Computed values

| formula | symmetry | case | functional | result | experiment |
|---|---|---|---|---|---|
| ZnCN2 | I-42d, tetragonal | - | DFT (r2SCAN) | electronic permittivity by r2SCAN 3.51 | - |
| Nb3Sb | Pm-3n, cubic | non-spin-polarized | DFT (r2SCAN) | density 9.03 g/cm³; cohesive energy 5.82 eV/atom; states at Fermi level 0.332 per eV per atom | Nb3Sb (β-W, Pm-3n): density 9.126 g/cm³ |
| NiCu4Al2 | R-3m | - | DFT-PBEsol | volume 11.8 Å³ per atom | - |
| GeBrF3 | I4mm | - | rev-vdW-DF2 | volume 18.5 Å³ per atom | - |